Computed values

When an ultrathin sheet of Ge2NBr is calculated with PBE, the lowest zone-center optical phonon frequency (negative if imaginary) is 44.71 cm^-1.
When zincblende Si0.5Ge0.5 (ε_biax = -1.6% in the (110) plane) is calculated with GFN1-xTB (tight binding), the lowest zone-center optical phonon frequency (negative if imaginary) is 338.0 cm^-1.
When titania (TiO2) (Fd-3m) (ε_biax = -2.4% in the (001) plane) is calculated with PBEsol, the lowest zone-center optical phonon frequency (negative if imaginary) is -64.48 cm^-1, the average high-frequency dielectric constant is 3.227, the orientationally averaged refractive index in the long-wavelength limit is 1.796 and the birefringence Δn (ne − no) is 0.058. Experiment gives unstrained TiO2 (phase not stated) a refractive index of 2.71 (polymorph). Experiment gives unstrained TiO2 (rutile, P42/mnm) an electronic permittivity of 7.37 (weighted mean over directions) and a size of the birefringence of 0.287 (mean value).
When antifluorite lithium telluride (Fm-3m) (uniaxial strain ∥ [001]: +2.25%) is calculated with PBEsol+D3(BJ), the lowest zone-center optical phonon frequency (negative if imaginary) is 284.8 cm^-1.
When zincblende zinc(II) sulfide (F-43m) (sheared by +3% between the [110] and [001] axes) is calculated with MACE-MPA-0 (machine-learned potential), the lowest zone-center optical phonon frequency (negative if imaginary) is 247.2 cm^-1.
When HgZnSiTe4 (I-4) is calculated with PET-OMAD-S (machine-learned potential), the lowest zone-center optical phonon frequency (negative if imaginary) is 37.78 cm^-1.
When NiAg3 (Pm-3m) is calculated with PET-OMat-S (machine-learned potential), the lowest zone-center optical phonon frequency (negative if imaginary) is 106.9 cm^-1.
When VTiC2 (P4/mmm) is calculated with LDA, the lowest zone-center optical phonon frequency (negative if imaginary) is 297.4 cm^-1.
We ran PET-OMat-S+D3(BJ) (machine-learned potential) on ScAsSe2Te (R3m) (lattice fixed to that of ScSbSe2Te) and found that its lowest zone-center optical phonon frequency (negative if imaginary) is 43.41 cm^-1.
When LiAlTi2O6 (Pmm2) is calculated with MACE-MPA-0 (machine-learned potential) (remark: doubtful: it relaxed to a cell whose proportions differ from the given one's by over 8%), the lowest zone-center optical phonon frequency (negative if imaginary) is -133.2 cm^-1.
When copper chromium disulfide (CuCrS2) (R3m) is calculated with PET-OMat-S (machine-learned potential), the lowest zone-center optical phonon frequency (negative if imaginary) is 86.76 cm^-1.
We ran PET-OMAD-S (machine-learned potential) on CuCdS2 (C2/m) and found that its lowest zone-center optical phonon frequency (negative if imaginary) is 70.61 cm^-1.
We ran bond-order (force field) on Cd6Se5Te (Cm) and found that its lowest zone-center optical phonon frequency (negative if imaginary) is 47.72 cm^-1.
When rutile stannic oxide (P42/mnm) (ε_biax = +2% in the (110) plane) is calculated with rigid-ion Morse (force field), the lowest zone-center optical phonon frequency (negative if imaginary) is 166.2 cm^-1.
When CdHg5S6 (C2) is calculated with PET-OMat-S (machine-learned potential), the lowest zone-center optical phonon frequency (negative if imaginary) is 29.20 cm^-1.
We ran PBE+D3(BJ) on GaAlSeS (P3m1) and found that its lowest zone-center optical phonon frequency (negative if imaginary) is 23.33 cm^-1, its average high-frequency dielectric constant is 6.733 and its orientationally averaged refractive index in the long-wavelength limit is 2.595.
When CdMgSe2 (P3m1) is calculated with MACE-MPA-0 (machine-learned potential), the lowest zone-center optical phonon frequency (negative if imaginary) is 46.82 cm^-1.
We ran PBE on TlAlPAs (Pmm2) and found that its lowest zone-center optical phonon frequency (negative if imaginary) is 60.71 cm^-1.
We ran SevenNet-l3i5 (machine-learned potential) on Lu2InGaO6 (R3) and found that its lowest zone-center optical phonon frequency (negative if imaginary) is 115.4 cm^-1.
When ZrTi7N4 (Amm2) is calculated with PBE, the lowest zone-center optical phonon frequency (negative if imaginary) is 70.07 cm^-1.
When YAg2AlH8 (I-4) is calculated with PET-MAD-S 1.6 (machine-learned potential), the lowest zone-center optical phonon frequency (negative if imaginary) is 53.47 cm^-1.
When HfSSe (P2/m) (under uniaxial strain of +1% in the [001] direction, other dimensions fixed) is calculated with PET-OMat-S+D3(BJ) (machine-learned potential), the lowest zone-center optical phonon frequency (negative if imaginary) is 60.27 cm^-1.
We ran LDA on Na6SbBi (P-6m2) and found that its lowest zone-center optical phonon frequency (negative if imaginary) is 39.52 cm^-1.
We ran r2SCAN on PbZr3O4F6 (Fm-3m) (external pressure of 16 GPa) and found that its lowest zone-center optical phonon frequency (negative if imaginary) is 75.38 cm^-1.
We ran PET-OMat-S+D3(BJ) (machine-learned potential) on GaAlNP (P3m1) and found that its lowest zone-center optical phonon frequency (negative if imaginary) is 60.65 cm^-1.
We ran PBEsol on ordered Sn0.25Ge0.75 (P-3m1) (ε_biax = -1.6% in the (0001) plane) and found that its lowest zone-center optical phonon frequency (negative if imaginary) is 34.91 cm^-1.
We ran rev-vdW-DF2 on SnGeSTe (R3m) (ε_biax = -3.6% in the (0001) plane) and found that its lowest zone-center optical phonon frequency (negative if imaginary) is 59.94 cm^-1.
We ran PBEsol on vacancy-ordered double perovskite cesium hexachlorotellurate and found that its lowest zone-center optical phonon frequency (negative if imaginary) is 42.77 cm^-1, its average high-frequency dielectric constant is 3.414, its orientationally averaged refractive index in the long-wavelength limit is 1.848 and its birefringence Δn (ne − no) is 0.000.
When WMoSe4 (P-6m2) (-2% biaxial strain in the (0001) plane) is calculated with GFN1-xTB (tight binding) (remark: doubtful: it relaxed to a cell whose proportions differ from the given one's by over 8%), the lowest zone-center optical phonon frequency (negative if imaginary) is 22.84 cm^-1.
When Ta4Co7Ge6 (Im-3m) is calculated with PBE, the lowest zone-center optical phonon frequency (negative if imaginary) is 11.18 cm^-1.
When FeSi-type OsSi (P213) (-1% biaxial strain in the (111) plane) is calculated with MACE-MPA-0 (machine-learned potential), the lowest zone-center optical phonon frequency (negative if imaginary) is 84.98 cm^-1.
When yttrium disilicide (YSi2) (P6/mmm) is calculated with MACE-MPA-0 (machine-learned potential), the lowest zone-center optical phonon frequency (negative if imaginary) is 111.1 cm^-1.